Simulation summary

| crystal | space group | case | method | remark | proportion of lattice thermal conductivity due to interband phonon tunnelling at room temperature (Boltzmann transport, HSE06, modified mass for one element) [%] | four-phonon scattering fraction for heat-carrying phonons at room temperature (BTE, HSE06, one element's mass changed) [%] | median mean free path for heat conduction at room temperature from the phonon Boltzmann equation with HSE06 and a modified mass for one element [nm] | lattice thermal conductivity along the a axis at room temperature from the Boltzmann transport equation using HSE06, with the mass of one element altered [W m⁻¹ K⁻¹] | lattice thermal conductivity along the b axis at room temperature from the Boltzmann transport equation in HSE06 with the atomic mass of one element changed [W m⁻¹ K⁻¹] | κ_lat,c (300 K, BTE, HSE06, mass substitution on one element) [W m⁻¹ K⁻¹] |
|---|---|---|---|---|---|---|---|---|---|---|
| Rh2O3 | R-3c | temperature: 300, mass of: Rh, mass: 27.0 | Boltzmann equation in the hybrid HSE06, with Rh's mass set to 27 | - | 0.34 | 2.1 | 121.4 | 106.55 | 106.55 | 132.14 |
| Cu2GaAlS4 | I-4 | temperature: 300, mass of: Al, mass: 69.7 | Boltzmann equation in the hybrid HSE06, with Al's mass set to 69.7 | - | 1.68 | 13.4 | 187.5 | 8.51 | 8.51 | 9.41 |
| GePN3 | P21 | temperature: 300, mass of: Ge, mass: 118.7 | Boltzmann equation in the hybrid HSE06, with Ge's mass set to 118.7 | - | 0.10 | 3.0 | 455.1 | 51.17 | 59.15 | 46.00 |
| monoclinic Sr2Sn3O8 | C2/m, no. 12 | temperature: 300, mass of: Sn, mass: 47.9 | Boltzmann equation in the hybrid HSE06, with Sn's mass set to 47.9 | - | 3.38 | 3.4 | 62.0 | 7.50 | 8.91 | 10.53 |
| PbSn(BO3)2 | R-3 | temperature: 300, mass of: Pb, mass: 87.6 | Boltzmann equation in the hybrid HSE06, with Pb's mass set to 87.6 | - | 5.60 | 11.1 | 30.4 | 5.87 | 5.87 | 3.17 |
| FeSi-type ruthenium monosilicide | P2_13, no. 198 | temperature: 300, mass of: Ru, mass: 39.2 | Boltzmann equation in the hybrid HSE06, with Ru's mass set to 39.2 | - | 0.76 | 3.0 | 53.7 | 24.42 | 24.42 | 24.42 |
| MgCdGe2P4 | I-4 | temperature: 300, mass of: Mg, mass: 65.4 | Boltzmann equation in the hybrid HSE06, with Mg's mass set to 65.4 | - | 0.00 | 10.0 | 378.6 | 17.57 | 17.57 | 17.41 |
| monoclinic CuTaO3 | C2/m, no. 12 | temperature: 300, mass of: Cu, mass: 254.0 | Boltzmann equation in the hybrid HSE06, with Cu's mass set to 254 | - | 6.00 | 14.0 | 55.1 | 4.07 | 2.88 | 5.06 |
| monoclinic Lu2HgO4 | C2/m, no. 12 | temperature: 300, grain: 20, mass of: Hg, mass: 24.0 | Boltzmann equation in the hybrid HSE06, with Hg's mass set to 24 | - | 11.10 | 19.3 | 28.8 | 3.37 | 3.86 | 3.27 |
| tetragonal CaCu2O2 | P4_12_12, no. 92 | temperature: 300, mass of: Ca, mass: 137.3 | Boltzmann equation in the hybrid HSE06, with Ca's mass set to 137.3 | - | 6.47 | 10.3 | 18.4 | 3.29 | 3.29 | 3.88 |
| trigonal InSiS3 | P-31m, no. 162 | temperature: 300, mass of: In, mass: 54.9 | Boltzmann equation in the hybrid HSE06+D3, with In's mass set to 54.9 | relaxed again to a c axis 7% shorter than its try's | 2.94 | 5.4 | 57.2 | 9.37 | 9.37 | 3.05 |
| rhombohedral CdAlBiTe | R3m, no. 160 | temperature: 300, mass of: Bi, mass: 53.0 | Boltzmann equation in the hybrid HSE06, with Bi's mass set to 53 | - | 0.53 | 21.2 | 73.3 | 7.76 | 7.76 | 6.58 |
| Sc3GaO6 | R-3 | temperature: 300, mass of: Ga, mass: 52.0 | Boltzmann equation in the hybrid HSE06, with Ga's mass set to 52 | - | 6.67 | 2.5 | 56.9 | 13.69 | 13.69 | 12.66 |
| cubic CuCo4GaSe8 | F-43m, no. 216 | temperature: 300, mass of: Ga, mass: 114.8 | Boltzmann equation in the hybrid HSE06, with Ga's mass set to 114.8 | - | 1.72 | 4.5 | 142.1 | 13.49 | 13.49 | 13.49 |
| trigonal LaSiBO5 | P3_1, no. 144 | temperature: 300, mass of: Si, mass: 72.6 | Boltzmann equation in the hybrid HSE06, with Si's mass set to 72.6 | - | 9.18 | 5.2 | 33.4 | 3.46 | 3.46 | 5.71 |
| ilmenite-type magnesium metagermanate | R-3, no. 148 | temperature: 300, mass of: Mg, mass: 65.4 | Boltzmann equation in the hybrid HSE06, with Mg's mass set to 65.4 | - | 2.42 | 3.7 | 63.1 | 15.00 | 15.00 | 12.69 |
| Zn2PbSiP4 | I-4 | temperature: 300, mass of: Pb, mass: 118.7 | Boltzmann equation in the hybrid HSE06, with Pb's mass set to 118.7 | - | 0.35 | 8.3 | 423.6 | 23.08 | 23.08 | 20.74 |
| monoclinic Be2Si2As3P | C2, no. 5 | temperature: 300, mass of: Be, mass: 65.4 | Boltzmann equation in the hybrid HSE06, with Be's mass set to 65.4 | - | 0.13 | 5.3 | 272.3 | 39.47 | 40.41 | 39.32 |
| monoclinic AlNbO4 | C2/m | temperature: 300, mass of: Al, mass: 114.8 | Boltzmann equation in the hybrid HSE06, with Al's mass set to 114.8 | - | 2.63 | 3.3 | 74.9 | 11.84 | 16.07 | 13.39 |
| chalcopyrite copper gallium disulfide | - | temperature: 300, mass of: S, mass: 127.6 | Boltzmann equation in the hybrid HSE06, with S's mass set to 127.6 | - | 1.39 | 15.7 | 123.9 | 9.24 | 9.24 | 10.43 |
| trigonal AlGeO3 | P-31m, no. 162 | temperature: 300, mass of: Ge, mass: 28.1 | Boltzmann equation in the hybrid HSE06, with Ge's mass set to 28.1 | - | 0.96 | 2.2 | 198.5 | 70.71 | 70.71 | 34.05 |
| MgZn2S3 | Cmc21 | temperature: 300, mass of: Mg, mass: 65.4 | Boltzmann equation in the hybrid HSE06, with Mg's mass set to 65.4 | - | 1.06 | 18.0 | 281.3 | 24.53 | 25.61 | 24.85 |
| GaAlTe3 | Cc | temperature: 300, mass of: Al, mass: 69.7 | Boltzmann equation in the hybrid HSE06, with Al's mass set to 69.7 | - | 1.54 | 12.0 | 91.4 | 3.79 | 2.99 | 4.51 |
| rhombohedral TmCuO2 | R-3m, no. 166 | temperature: 300, grain: 20, mass of: O, mass: 127.6 | Boltzmann equation in the hybrid HSE06, with O's mass set to 127.6 | - | 1.00 | 9.0 | 59.4 | 11.97 | 11.97 | 15.68 |